Calculated properties

crystal & symmetry & method & result \\
\hline
Mg₁₅V₂O₁₈ & C2/m, No. 12 & r²SCAN+U & largest atomic moment 1.51 μB; magnetisation 0.00 T; lead of parallel spins over the best other order -48 meV per magnetic atom \\
cubic cadmium peroxide & Pa3̄, No. 205 & HSE06 & theoretical band gap 3.06 eV \\